Simulation summary

| compound | symmetry | case | method | remark | result | measured |
|---|---|---|---|---|---|---|
| orthorhombic cobalt platinum boride (CoPtB) | Fmmm, no. 69 | - | PBEsol | - | largest spin moment on one atom 1.032 μB | - |
| K3AgCr2O8 | P-3m1 | - | PBE | - | mean electronic relative permittivity 3.568; long-wavelength refractive index (mean over directions) 1.889; birefringence (extraordinary less ordinary index) -0.075 | - |
| orthorhombic tungsten molybdenum nitride (WMoN$_2$) | Imm2, no. 44 | (100) slab, film thickness 7.1 Å | PBEsol | - | work function 4.49 eV | - |
| ε-gallium selenide | - | neutral antisite gallium on the selenium sublattice (site 1 of 2), 32-atom supercell | PBE+D3(BJ) | doubtful: the moment doesn't fit the electron count, so bands are partly filled on this k-mesh | net spin moment of the cell 0.555 μB; largest spin moment on one atom 0.083 μB | - |
| rhombohedral lithium tantalum niobium oxide (Li$_2$TaNbO$_6$) | R-3, no. 148 | (11-20) slab, film thickness 10.4 Å | HSE06@PBE | doubtful: the cells may differ in a second way, such as a distortion that only some of them made, so their differences needn't come from the stated change | ionization energy 8.02 eV | - |
| orthorhombic hafnium titanium vanadium oxide (HfTiV$_2$O$_8$) | Cmm2, no. 35 | neutral antisite titanium on the vanadium sublattice (site 1 of 2), 24-atom supercell | r²SCAN | - | density of states within about 0.4 eV of the Fermi level 0.257 states/eV per atom; spin polarisation near the Fermi level 99.79 %; net spin moment of the cell 3 μB; largest spin moment on one atom 1.106 μB | - |
| (010)-oriented orthorhombic Hg$_2$STe$_2$Zn surface | Imm2, no. 44 | film thickness 8.8 Å | SevenNet-0 (machine-learned potential) | - | surface energy 0.08 J/m2 | - |
| (010)-oriented monoclinic zirconia surface | - | film thickness 10.4 Å | MACE-MPA-0 (machine-learned potential) | doubtful: the cell's symmetry or starting geometry may have kept it from a lower structure | surface energy 2.12 J/m2 | ZrO2 (monoclinic, P21/c): mean surface energy = 2.9 J/m² (surface enthalpy, hydrated surface, averaged over facets, calorimetry on nanoparticles) |
| LiRuGa4 | P4/mmm | neutral Li vacancy, 24-atom cell | LDA | - | density of states within about 0.4 eV of the Fermi level 0.391 states/eV per atom | - |
| orthorhombic Ti-Ni-Sn compound Ti$_2$NiSn | Ama2, no. 40 | - | r²SCAN | - | density of states at the Fermi level 0.831 states/eV per atom | - |
| NiAs-type palladium antimonide | - | bismuth replacing antimony, substituted fraction x = 1/16 | PBE | doubtful: it includes the strain energy of another functional's geometry | substitution energy 0.18 eV | - |
| orthorhombic iron nickel boride (FeNiB$_2$) | Pmn2$_1$, no. 31 | - | LDA | doubtful: it includes the strain energy of another functional's geometry | energy of formation -0.43 eV/atom | - |
| orthorhombic HfGeO$_4$ (hafnium germanate) | Cmmm, no. 65 | gallium replacing germanium, substituted fraction x = 1/4 | r²SCAN | doubtful: it includes the strain energy of another functional's geometry | substitution energy 1.15 eV | - |
| monoclinic BiSbTe$_3$ | P2/m, no. 10 | 2D sheet, 1-layer-thick film | PBE+D3 | - | electron affinity 4.28 eV | - |
| CuAu-ordered GaInSb$_2$ | - | cadmium replacing gallium, substituted fraction x = 1/8 | r²SCAN | - | calculated gap between filled and empty levels 0.000 eV | - |
| LaSi | Cmcm | (100) surface, 6.9 Å film | PBE | - | mean distance to the nearest neighbour 2.756 Å; distance between the film's outermost nuclei 4.452 Å; shortest distance between two atoms 2.392 Å | - |